Calculated properties

B2 MnNi (space group No. 221), (110) face, 8.1 Å thin film
functional: SevenNet-0 (machine-learned potential)
E_surf: 1.5 J/m^2

CuAu2Pt3 (space group No. 12), (100) face, 17.0 Å thin film
functional: DFT-PBEsol
E_surf: 1.9 J/m^2

lithium metaantimonate (LiSbO3) (space group No. 148), (11-20) face, 5.2 Å thin film
functional: r²SCAN+D3(BJ)
E_surf: 1.3 J/m^2

NiPd (space group No. 166), (10-10) face, 6.1 Å thin film
functional: DFT (r2SCAN)
remark: doubtful: it includes the strain energy of another functional's geometry
E_surf: 1.9 J/m^2

CoNi2Si6 (space group Immm), (100) surface, 7.6 Å film
functional: vdW-DF-C09
remark: doubtful: it includes the strain energy of another functional's geometry
E_surf: 1.8 J/m^2

delafossite copper indium oxide, (11-20) face, 6.7 Å thin film
functional: SevenNet-0 (machine-learned potential)
E_surf: 0.7 J/m^2

antifluorite diberyllium boride (space group No. 225), (111) face, 10.6 Å thin film
functional: DFT-PBEsol
E_surf: 2.0 J/m^2

NiTiGe (space group No. 62), (001) face, 14.1 Å thin film
functional: SevenNet-l3i5 (machine-learned potential)
E_surf: 1.8 J/m^2

Ga2PAs (space group No. 12), (001) face, 6.7 Å thin film
functional: DFT-PBEsol
E_surf: 0.7 J/m^2

GaAl2As2P (space group Cm), (010) surface, 8.0 Å film
functional: AM05
remark: doubtful: it includes the strain energy of another functional's geometry
E_surf: 0.7 J/m^2

palladium monoselenide (PdSe) (space group No. 194), (10-10) face, 13.3 Å thin film
functional: MACE-MPA-0 (machine-learned potential)
E_surf: 0.4 J/m^2

nickel trialuminide (NiAl3) (space group No. 12), (010) face, 4.2 Å thin film
functional: PET-OMat-S (machine-learned potential)
E_surf: 1.2 J/m^2

Sc2TiSiO7 (space group Cm), (010) surface, 8.7 Å film
functional: DFT (r2SCAN)
E_surf: 1.4 J/m^2

orthorhombic platinum monosilicide (space group No. 62), (100) face, 11.2 Å thin film
functional: vdW-DF-cx
remark: doubtful: it includes the strain energy of another functional's geometry
E_surf: 2.0 J/m^2

VW (space group Cmmm), (010) surface, 8.8 Å film
functional: SevenNet-0 (machine-learned potential)
E_surf: 3.7 J/m^2

CaFe2PAs (space group I4mm), (100) surface, 7.7 Å film
functional: DFT (LDA)
remark: doubtful
E_surf: 2.1 J/m^2